{"formula": "reaction RuO(tmm)* → RuO* + tmm* on Ru(0001)", "case": "tmm: trimethylenemethane", "xc": "RPBE//rev-vdW-DF2", "Ea from the adsorbed reactant [eV]": 0.46}
{"formula": "tetragonal Mo1 Si2", "sg": "I4/mmm, tetragonal", "case": "unsupported (101) film with a thickness of 0.59 nm, made, 6 atomic planes, Si termination top and bottom, bulk-truncated d12(Si–Mo) = 0.99 Å, 300 K, I ∥ [010]", "xc": "PBEsol on rescaled r2SCAN geometries", "remark": "not checked against measurements", "width-normalized ballistic conductance [G₀/nm]": 5.13, "ballistic Landauer conductance per cross-sectional area G/A [×10¹⁵ S/m²]": 0.672, "ballistic conductance per unit area relative to bulk": 5.71, "conductivity relative to bulk at the same constant relaxation time": 4.09}